First-principles data

## Hg3BeS4 in I-42m, (001) surface
DFT (r2SCAN) results
VBM depth below vacuum: 5.8 eV

## intermetallic KPt2In2 in I4/mmm
r²SCAN+rVV10 results
E_hull (compound itself excluded from the hull): 66 meV/atom
total density of states (TDOS) at EF: 0.50 per eV per atom

## Sr7Ag8In(AsO4)8 in P1
hybrid DFT (HSE06) results
cell volume per atom: 15 Å^3/atom

## Zr4O in R-3
r²SCAN+rVV10 results
net spin moment: 0.0 μB/atom

## Gd3NCl6 in P-1
r²SCAN+U ΔSCF, scaled to measurement results
estimated position of the lowest-energy 4f–5d absorption of trivalent cerium: 3.02 eV

## indium gallium oxide (InGaO2) in Ima2
DFT (r2SCAN) results
theoretical density: 6.13 g/cm³
E_hull (compound itself excluded from the hull): 155 meV/atom
E_coh: 4.27 eV/atom

## Sb2AsSe2 in C2/m, elements: metals
r²SCAN+rVV10 results
energy cost of the most favourable interchange of two atoms of different species: 0.03 eV

## NaCeFe4As4 in P4/mmm
DFT (r2SCAN) results
formation enthalpy: -0.5 eV/atom

## terbium mercury sulfide (Tb4HgS2) in R-3m, (0001) surface plane
DFT (r2SCAN) results
remark: on (0001), next to Tb
r²SCAN barrier height ΔE‡ for dissociating adsorbed NH3: 0.63 eV
r2SCAN transition-state energy for NH3 dissociation: -0.335 eV
r2SCAN dissociative adsorption energy of NH3 (adjacent fragments): -3.01 eV

## brannerite-type ThTi2O6
r²SCAN for the defects, against the other code's G0W0 band edges results
p-type pinning energy E_pin(p) − E_VBM(G₀W₀): 2.00 eV
n-type Fermi-level limit below the G₀W₀ conduction band edge: -0.07 eV

## ZnPbSbAs in Cc
r²SCAN+rVV10 results
net spin moment: 0.0 μB/atom

## U8PtSb8Te7 in I4mm
r²SCAN+rVV10 results
net spin moment: 0.9 μB/atom

## Mg2Cd2TeSe3 in C2, O at an interstitial site (O_i)
r²SCAN+rVV10 results
interstitial oxygen binding energy: 1.11 eV
volume change on inserting one O atom: 2.5 Å3
change in the cell's net magnetic moment due to a single oxygen interstitial: 0.00 Bohr magnetons

## intermetallic TiTaMo in C2/m, (20-1) surface plane
DFT (r2SCAN) results
specific surface energy: 2.5 J m⁻²

## scandium cadmium oxide (Sc2CdO) in R-3m
DFT (r2SCAN) results
shear elastic modulus: 56 GPa
Young's modulus (Y): 142 GPa

## intermetallic Ti5VRh6 in P4/mmm, (101) surface plane
DFT (r2SCAN) results
specific surface energy: 2.2 J m⁻²

## tantalum tungsten silicide (Ta11WSi24) in C2
DFT (r2SCAN) results
net spin moment: 0.0 μB/atom

## Bi3SnS6 in Cmc21, (201) surface
r²SCAN+rVV10 results
remark: perhaps lowered by a distortion
specific surface energy: 0.4 J m⁻²

## YPd2Al in P63/mmc
DFT (r2SCAN) results
theoretical density: 7.30 g/cm³
E_hull (compound itself excluded from the hull): -9 meV/atom
E_coh: 4.94 eV/atom
total density of states (TDOS) at EF: 0.54 per eV per atom

## K2TeO4 in I4/mmm
DFT (r2SCAN) results
compression modulus: 77 GPa

## Mg16Sn15AsO48 in R3
r²SCANh results
remark: the magnetic order is undecided
highest magnetic moment on any atom: 0.17 Bohr magnetons
μ0M: 0.01 T

## anti-NiAs-type NbN
DFT (r2SCAN) results
theoretical density: 8.33 g/cm³
E_hull (compound itself excluded from the hull): 27 meV/atom
E_coh: 6.91 eV/atom
total density of states (TDOS) at EF: 0.17 per eV per atom
lab value: NbN (phase not stated): cohesive energy = 7.51 eV per atom; NbN (rock-salt (B1), Fm-3m): density = 8.48 g/cm³ (theoretical density from lattice constant)

## niobium gallium arsenide (NbGa26As27) in F-43m
DFT (r2SCAN) results
theoretical density: 5.27 g/cm³
E_hull (compound itself excluded from the hull): 44 meV/atom
E_coh: 3.34 eV/atom
total density of states (TDOS) at EF: 0.00 per eV per atom

## Mn2V3O8 in C2/m
DFT (r2SCAN) results
cell volume per atom: 11 Å^3/atom

## lutetium molybdenum oxide (Lu2MoO6) in C2/c
hybrid DFT (HSE06) results
net spin moment: 0.0 μB/atom

## intermetallic KHg in P-1, (001) surface plane
DFT (r2SCAN) results
specific surface energy: 0.2 J m⁻²

## strontium platinum arsenide (Sr2PtAs2) in Cmc21, (130) surface plane
the study of adsorption in HSE06+D4 (starting from r²SCAN's structures) results
adsorption energy ΔE_S calculated with HSE06+D4: -1.345 eV

## tantalum vanadium oxide (Ta9VO25) in I-4, (211) surface plane
DFT (r2SCAN) results
remark: may be polar
specific surface energy: 1.4 J m⁻²

## ZrCuSiAs-type LaZnAsO
DFT (r2SCAN) results
remark: no self-trapped carrier was found
hole self-trapping energy: 0.00 eV

## NiPt3Si4 in P21/m, interstitial As
DFT (r2SCAN) results
change in the cell's net magnetic moment due to a single arsenic interstitial: 0.00 Bohr magnetons

## Ca2IrO4 in P-62m, (10-10) surface
DFT (r2SCAN) results
specific surface energy: 1.0 J m⁻²

## yttrium copper silicide (Y3Cu4Si4) in Immm
DFT (r2SCAN) results
root-mean-square Fermi speed ⟨v_F²⟩^(1/2): 5.72 10⁵ m/s
ωp,a: 3.89 eV
b-axis plasma energy ħω_p: 2.92 eV
plasma frequency ωp along c: 2.43 eV